{"compound": "Al7InN8", "space_group": "Cm", "system": "P_i defect, ordered compound, μ_i set to the pure elements", "method": "rev-vdW-DF2 with HSE06 band edges", "remark": "a lower state may be missing; not checked against measurements", "defect formation energy at mid-gap [eV]": 6.15, "favored charge state for the Fermi level at the gap center [e]": 0.00}
{"compound": "zincblende GeSi", "space_group": "F-43m", "system": "Sb_Si defect, chemical potentials referenced to the elemental phases", "method": "r2SCAN with HSE06 band edges", "remark": "not checked against measurements", "defect formation energy at mid-gap [eV]": 0.71, "favored charge state for the Fermi level at the gap center [e]": 1}
{"compound": "alpha-gallium sesquioxide", "system": "P_i defect, chemical potentials referenced to the elemental phases", "method": "rev-vdW-DF2 with HSE06 band edges", "remark": "a lower state may be missing; an unsure finite-size correction; not checked against measurements", "defect formation energy at mid-gap [eV]": 1.00, "favored charge state for the Fermi level at the gap center [e]": 3}
{"compound": "rhombohedral diantimony tritelluride", "system": "Al_Sb defect, chemical potentials referenced to the elemental phases", "method": "rev-vdW-DF2 with HSE06 band edges", "remark": "an unsure finite-size correction; not checked against measurements", "defect formation energy at mid-gap [eV]": -0.57, "favored charge state for the Fermi level at the gap center [e]": 0.00}